Compound; Space group; Case; Functional; E_ads(CO) on a metal or metalloid ion [eV]; E_ads(H2O) on a metal or metalloid ion [eV]; Cation-site adsorption energy of CO relative to that of H2O [eV]
Ba8Pd8O23; P-1; (011) surface, on: cation; r2SCAN+U; -0.32; -1.00; 0.68